Crystal; Space group; Case; Theory; Remark; Result
WSTe; Cm; neutral missing S atom (site 3 of 4), 24-atom cell, μi = μi(pure element); HSE; doubtful: it includes the strain energy of another functional's geometry; ΔEf 3.37 eV
Y6S3Te5Se; Cm; -; MACE-MPA-0+D3(BJ) (machine-learned potential); -; "isotropic shear modulus μ (Hill approximation) 11.18 GPa; VRH-averaged elastic modulus E 29.14 GPa; maximum phonon frequency at Γ (simulation cell) 267.7 cm⁻¹; energy relative to the composition-weighted average of Y2SSe2 and Y2STe2 in their R3m forms 11.54 meV/atom; Hill-averaged Poisson ratio 0.303"
akimotoite (magnesium metasilicate); R-3; substitutional Pd impurity at the Si site, 1 of 14 replaced; r2SCAN+D3(BJ); doubtful: it includes the strain energy of another functional's geometry; substitutional energy 7.86 eV
indium gallium aluminum nitride (In3Ga2AlN6); R3; substitutional Pb impurity at the Ga site (site 1 of 2), 1 of 4 replaced; SCAN+rVV10; doubtful: it includes the strain energy of another functional's geometry; substitutional energy 2.84 eV
strontium ruthenium hydride (Sr2RuH6); Fm-3m; (110) surface plane, 10.6 Å thick film; rVV10; doubtful: it includes the strain energy of another functional's geometry; surface energy 0.90 J m⁻²
WC-type HfS; P-6m2; Br substituting for S, 1 in 18; r2SCAN+SOC; -; DOS within ~0.4 eV of EF 0.224 states/eV per atom
phosphorus(V) bromide; Pbcm; neutral missing P atom, 48-atom simulation cell; HSE; -; "calculated largest energy gap near the Fermi level 1.378 eV; calculated energy gap between occupied and unoccupied states 0.802 eV; net magnetic moment of the simulation cell (spin only) 1 μ_B; maximum site-projected spin moment 0.301 μ_B"
InGaAlAs3; P3m1; neutral As vacancy (next to 3 Al and 1 In), 24-atom cell; GGA-PBEsol; doubtful: the moment doesn't fit the electron count, so bands are partly filled on this k-mesh; calculated energy gap between occupied and unoccupied states 0.000 eV
intermetallic LaRhPdGa2; I-4m2; substitutional Si impurity at the Ga site, 1 of 10 replaced; PET-MAD-S 1.6 (machine-learned potential); doubtful: it relaxed to a cell whose proportions differ from the given one's by over 8%; substitutional energy -0.41 eV
Al6N5As; R3; -; DD-PBE0; -; "calculated largest energy gap near the Fermi level 3.432 eV; calculated energy gap between occupied and unoccupied states 3.432 eV"
hafnium cobalt boride (HfCo2B2); I4/mmm; (100) surface plane, 5.1 Å thick film; HSE; doubtful: it includes the strain energy of another functional's geometry; surface energy 3.58 J m⁻²
zirconium nickel antimonide (Zr2Ni2Sb); P4/mbm; (101) surface plane, 9.6 Å thick film; HSE; doubtful: it includes the strain energy of another functional's geometry; surface energy 1.73 J m⁻²